Computed values

| crystal | space group | case | method | calculated Eg [eV] | experiment |
|---|---|---|---|---|---|
| LaTaSbO | P4/nmm | - | HSE03+SOC | 0.00 | - |
| RbZnSb | F-43m | - | HSE06 | 0.00 | - |
| ordered Mg0.75Cd0.25O | P-6m2 | fixed Mg3ZnO4 cell | revPBE0 | 4.06 | - |
| PdTa2S4Se2 | C2/m | - | SCAN+rVV10 | 0.00 | - |
| Sb2SO6 | C2/c | biaxial ε∥ = -0.75%, (010) plane | HSE06 | 4.35 | - |
| ordered SnPbSTe0.5Se0.5 | Pm | +2.4% strain along [100], no Poisson relaxation | HSE06 | 1.05 | - |
| 4Hb-TaS2 | - | biaxial ε∥ = -0.75%, (11-20) plane | LDA | 0.00 | - |
| RuRh4Al5 | P4/m | - | HSE12s+SOC | 0.00 | - |
| Fe3Ni3Zn2C2 | Fmmm | - | HSE06 | 0.00 | - |
| SrAl2 | I41/amd | - | HSE06 | 0.00 | - |
| monoclinic Ga2S3 | Cc | -0.5% uniaxial strain along [010] | M11 | 7.83 | unstrained Ga2S3 (Cc): band gap 3.4 eV |
| pseudocubic Si3P4 | P-43m | - | HSE06 | 1.06 | - |